First-principles data

According to DFT (r2SCAN), an O atom (neighbours Ga at 1.83 Å (which has 4 O), Ga at 1.92 Å (4 O), In at 2.28 Å (4 O); 2.8 Å from the defect) at an O vacancy (charge 0; the missing O was bonded to 2 In and 2 Ga; nearest metals In at 1.6 Å, Ga at 2.0 Å, Ga at 2.4 Å, In at 2.6 Å and Zn at 2.9 Å) in glassy InGaZnO₄ (remark: such values missed their lab check; a learned potential made the glass) has a nuclear quadrupole coupling constant C_Q of ¹⁷O of 4.64 MHz and a ηQ of 0.58.